With r2SCAN, we obtain for Ga2NP (P3m1) a lattice constant a of 3.514 Å, a lattice constant c of 5.835 Å, a density of 4.908 g/cm³, a mean distance to the nearest neighbour of 2.067 Å and a shortest distance between two atoms of 1.957 Å. Calculations on the (10$\bar{1}$0) face of PtBi$_2$ (P31m, no. 157) (slab thickness = 11.6 Å) with r2SCAN+SOC yield a work function of 4.01 eV. Calculations on the (110) face of TiCrN$_2$ (P4/mmm, no. 123) (slab thickness = 4.2 Å) with PBE yield a work function of 3.15 eV. Calculations on a 2D form of InGaSe$_2$ (P$\bar{3}$m1, no. 164) (3-layer slab) with HSE06@PBE yield a calculated smallest direct gap of 1.513 eV. With HSE06, we obtain for SrCaPBr (P4/mmm, no. 123) a calculated band gap of 0.53 eV. Calculations on the (11-20) surface of HfZr (P-6m2) (9.5 Å film) with PET-MAD-S 1.6 (machine-learned potential) yield a surface energy of 1.97 J/m². With PET-OMat-S (machine-learned potential), we obtain for Si a bulk modulus of 86 GPa. Experiment gives it a bulk modulus of 99 GPa (diamond). With PET-OMat-S (machine-learned potential), we obtain for the (11$\bar{2}$0) face of VN (P6$_3$mc, no. 186) (slab thickness = 8.9 Å) a surface energy of 1.22 J/m². With r2SCAN+rVV10, we obtain for As replacing C (5-fold site) in rhombohedral Al$_4$C$_3$ ((0001)-oriented, in-plane biaxial strain of +1.5%, 1 of 12 sites doped) a substitution energy of 3.04 eV. Calculations on the (010) face of monoclinic HfO$_2$ (P2$_1$/c, no. 14) (slab thickness = 5.2 Å) with r2SCAN yield an electron affinity of 1.65 eV. Experimentally, HfO2 (phase not stated) has an electron affinity of 2.7 eV. Calculations on N replacing C (site 1 of 4) in 8H-SiC (12.5% N substitution) with PBE yield a lattice constant a of 3.094 Å, a lattice constant c of 20.08 Å, a mean distance from the doped site to its 4 nearest neighbours of 1.900 Å and a change in volume per atom of -0.895 %. With RPBE, we obtain for MnP-type NiSi (Pnma) (remark: doubtful: it includes the strain energy of another functional's geometry) an energy of formation of -0.43 eV per atom. In the lab, it shows a formation enthalpy of -86.1 kJ/mol, or -0.446 eV/atom (298 K).